r²SCAN+rVV10 predicts that wurtzite-type Al₀.₇₅Sc₀.₂₅N with zinc substituted on 2.08% and hafnium on 2.08% of the cation sites (unstressed single-domain crystal, disorder represented by a single Al₃₄Sc₁₂HfZnN₄₈ quasirandom cell) has a clamped-ion piezoelectric constant e33 of -0.52 C/m2, an e33^int of 2.75 C/m2 and a clamped-ion component C33 of the elastic tensor of 385 GPa.
PBE0-D3(BJ)//ωB97X-D3(BJ) predicts that the gas-phase reaction Mo(cyclo[CH2CHCHCHCHCHCH])(CO)2 + Si(OH)(NH2)3 → MoH(cyclo[CH2CHCHCHCHCHCH])(OSi(NH2)3)(CO)2 (second reactant: a molecular model of a silanol on nitride; surface modeled: silicon nitride) (remark: not checked against measurements) has an activation enthalpy ΔH‡ at 298 K for the singlet pathway from isolated reactants of -1.0 kJ/mol.
ωB97M-V//ωB97X-D3(BJ) predicts that the gas-phase dissociative electron attachment e⁻ + LaH(NHMe)2 → La(NHMe)2⁻ + H (remark: not checked against measurements) has a thermochemical threshold at 0 K of 2.38 eV.
PBEsol + defect scattering theory gives a vanadium-for-Si substitution in MoSi₂ (molybdenum disilicide) (I4/mmm) (remark: not checked against measurements; only the initial slope, as a whole at.% may add far less; may not be converged with the cell's size) a Tr(Δρ_0)/(3c) (c → 0) of 34.9 μΩ cm per at.%.
HSE06-D3(BJ)//r²SCAN+rVV10 gives the reaction Cl* + H* → HCl(g) (recombinative desorption) at the two atoms of one dimer (Si-Cl and Si-H) on H-terminated Si(001)-(2×1) apart from the reaction site, with one subsurface P atom directly below the reaction site (lateral cell area of 2.36 nm²) (remark: not checked against measurements) an E_des (product) of 0.22 eV.
r²SCAN gives the 13 O atoms (those within 4 Å of the defect) at an O vacancy (charge 0; the missing O was bonded to 2 Ga and 1 Zn; nearest metals Zn at 1.5 Å, Ga at 1.5 Å, Ga at 2.6 Å, In at 3.3 Å and In at 3.8 Å) in amorphous InGaZnO4 of low density (5.24 g/cm³) (remark: not checked against measurements; a learned potential made the glass; includes a lasting rearrangement of the glass) a mean initial-state chemical shift in O 1s binding energy with respect to the same sites in the defect-free host of -0.22 eV.
optB88-vdW//rev-vdW-DF2 gives the reaction H2O* → OH* + H* on Al/Ni-terminated NiAl(110) precovered with 10.7 O per nm² (0.94 nm² cell) (remark: not checked against measurements; the surface itself rearranges; an adsorbed state may be short-lived) a reaction energy for separately adsorbed reactants and products of -0.40 eV.
r²SCAN gives an H on metal at interstitial H (charge -1) in amorphous InGaO_x (In/Ga = 2/1) (remark: such values missed their lab check, which had only other elements; a learned potential made the glass; some sites include a lasting rearrangement of the glass; most sites probably have a lower form) an average absolute value of C_Q(²H) across 8 sites of 0.054 MHz, a smallest ²H NMR quadrupolar coupling magnitude C_Q in a set of 8 sites of 0.034 MHz, a largest absolute ²H quadrupole coupling constant C_Q among 8 sites of 0.080 MHz and a SD (1σ) of abs(C_Q) for ²H over 8 sites of 0.016 MHz.
ωB97M-V//ωB97X-D3(BJ) predicts that the gas-phase dissociative ionization e⁻ + MoF5(OH) → MoF5⁺ + OH + 2 e⁻ (remark: not checked against measurements) has a thermochemical threshold at 0 K of 12.88 eV.
CCSD(T)//ωB97X-D3(BJ) predicts that the unimolecular decomposition of AlCl₃(PH₃)(g) to AlCl₂(PH₃)(g) and Cl(g) (remark: not checked against measurements) has a bond dissociation energy (BDE) at 0 K of 5.21 eV.
ωB97M-V/SMD//B3LYP-D4 predicts that the Si(NHSiH₃)(OH)₂-NHSiH₃ + H₃O⁺ acid hydrolysis reaction in water (Si–N cleavage, silicon nitride cluster model) (3 additional explicit H₂O, etchant at 1 mol L⁻¹, associative reaction path) (remark: this method missed its lab check) has an electronic energy of INT3 (adduct) relative to the separated reactants of -93.5 kJ/mol and a relative electronic energy of the product complex (separated reactants set to zero) of -102.8 kJ/mol.
GGA-PBEsol predicts that the band of the wag of NH2 bonded to Hf and Si (one mode per cell) at the reacting site after the step N-H* + Hf(NEtMe)4 → N-Hf(NEtMe)3* + HNEtMe on α-cristobalite SiO2(101) with 4.9 NH2 per nm² (1.6 nm² cell) (remark: not checked against measurements; one of several forms of this termination; the product may have lower forms) has an IR intensity per cell with the field normal to the surface of 22 km/mol.